Calculations on TaRb2Cl6 (111) (Fm-3m) (5.7 Å film) with GGA-PBEsol yield a surface energy σ of 0.07 J m⁻².

Calculations on AuPtNb (001) (Cmcm) (4.6 Å film) with r²SCAN yield a surface energy σ of 1.67 J m⁻².

Calculations on the (111) surface of L12 TaRh3 (Pm-3m) (8.9 Å film) with PET-OMAD-S (machine-learned potential) yield a surface energy σ of 2.33 J m⁻².

With PET-OMat-S (machine-learned potential), we obtain for the (10-10) surface of La3CoAl3Si2 (P-62m) (18.4 Å film) a surface energy σ of 0.90 J m⁻².

Calculations on TiMg (101) (P4/nmm) (10.9 Å film) with GGA-PBEsol yield a surface energy σ of 1.43 J m⁻².

Calculations on NbTa2C3 (10-10) (P-3m1) (10.9 Å film) with MS1 (remark: doubtful: it includes the strain energy of another functional's geometry) yield a surface energy σ of 3.24 J m⁻².

With WC, we obtain for the (11-20) surface of NiAg2Cu4 (R3m) (4.0 Å film) (remark: doubtful: it includes the strain energy of another functional's geometry) a surface energy σ of 1.81 J m⁻².

With BEEF-vdW, we obtain for the (100) surface of YSc2N3 (Pmmn) (8.1 Å film) (remark: doubtful: it includes the strain energy of another functional's geometry) a surface energy σ of 2.56 J m⁻².